According to r²SCAN with semicore states, an O atom (bonded to 1 In, 1 Ga and 2 Zn at 1.87 to 2.24 Å) in a-InGaZnO4 (cooling rate 3 K/ps) (defect-free, quenched sample 2) (remark: such values missed their lab check; a learned potential made the glass) has a quadrupole coupling C_Q of ¹⁷O of -2.97 MHz.